DFT results

Calculations on monoclinic Y₄GeBiTe₂ (space group P2/m) with LDA (remark: doubtful: it includes the strain energy of another functional's geometry) yield a formation energy of -1.24 eV per atom.
Calculations on triclinic VRuO₃ (space group P-1) with r²SCAN yield a formation energy of -1.80 eV per atom.
Calculations on tetragonal Fr₄TlBr₅ (space group I4) with PET-MAD-S 1.6 (machine-learned potential) yield a formation energy of -1.79 eV per atom.
With GGA-PBEsol, we obtain for tetragonal GdScGe (space group I4/mmm) a formation energy of -0.79 eV per atom.
Calculations on Zn8S6TeSe (space group Pm) with optB88-vdW (remark: doubtful: it includes the strain energy of another functional's geometry) yield a formation energy of -0.82 eV per atom.
Calculations on orthorhombic V₄Cr₃Ru (space group Pmmm) with OFR2 yield a formation energy of -0.19 eV per atom.
With GGA-PBEsol, we obtain for InAl2P2Sb (space group I-4m2) a formation energy of -0.25 eV per atom.
Calculations on Ca2Pd2Au3 (space group C2/m) with r²SCAN yield a formation energy of -0.69 eV per atom.
With GGA-PBEsol, we obtain for monoclinic YScNb₂O₈ (space group P2) a formation energy of -3.22 eV per atom.
Calculations on tetragonal Ta₈Rh₂GaSn (space group P422) with optPBE-vdW yield a formation energy of -0.10 eV per atom.
With SCAN+rVV10, we obtain for monoclinic Li₂H₈AsPC₂O₆ (space group P2₁) (remark: doubtful: it includes the strain energy of another functional's geometry) a formation energy of -1.22 eV per atom.
With GGA-PBEsol, we obtain for tetragonal Zr₂PdZn₂ (space group P4/mbm) a formation energy of -0.41 eV per atom.